First-principles data

## PtSSe [R3̄m], substitutional I on the Se site, 1 out of 8
rVV10 results
D(E) averaged from about 0.4 eV below to about 0.4 eV above EF: 0.287 states/eV per atom

## Hf2Ta2C3N [Pmmm], neutral C interstitial, 32-atom cell, from the pure elements
r2SCAN+SOC results
remark: doubtful: it includes the strain energy of another functional's geometry
formation energy: 3.76 eV

## Mn₂AlO₆, (10-10) film, film thickness ~8 Å, plane indexed on the ordered lattice, Zn replacing the outermost Mn atoms
EV93 results
D(E) averaged from about 0.2 eV below to about 0.2 eV above EF: 0.801 states/eV per atom
spin polarization near the Fermi level: 29.98 %
max. atomic spin moment ms: 2.071 μ_B

## CaIn2TiO6 [R3], neutral Ca interstitial, 40-atom cell, from the pure elements
MACE-MPA-0 (machine-learned potential) results
formation energy: -0.26 eV

## FrAuCl₃ [I4/mmm], substitutional Te on the Cl site (site 1 of 2), 1 out of 24
r2SCAN+D3(BJ)-ATM results
remark: doubtful: it includes the strain energy of another functional's geometry
ΔE_sub: 2.67 eV

## FePt₂Ni [P4/mmm], substitutional W on the Ni site, 1 out of 8
r²SCAN results
D(E) averaged from about 0.4 eV below to about 0.4 eV above EF: 0.650 states/eV per atom
spin polarization near the Fermi level: -55.03 %
total spin magnetic moment of the cell: 37.94 μ_B
max. atomic spin moment ms: 3.482 μ_B

## NpCo₂ [Fd3̄m], neutral Co vacancy defect, 24-site supercell, μ_Np at the Np-rich limit
PET-OMat-S (machine-learned potential) results
formation energy: 1.21 eV

## (110) Fe₃Co₃Ni surface [I4mm], thickness t = 8.7 Å
r2SCAN+rVV10 results
vacuum work function: 4.48 eV

## (001) ZrNiSi surface [P4/nmm], thickness t = 12.7 Å
r2SCAN+rVV10 results
D(E) averaged from about 0.2 eV below to about 0.2 eV above EF: 0.517 states/eV per atom

## zincblende BP, substitutional Br on the P site, 1 out of 27
SevenNet-l3i5 (machine-learned potential) results
ΔE_sub: 2.16 eV

## ZrTa₇C₄ [P3m1]
HSE results
calculated bandgap: 0.00 eV

## AgBO2 [I-42d], (110) surface, 4.9 Å film
LDA results
valence band maximum below the vacuum level: 5.75 eV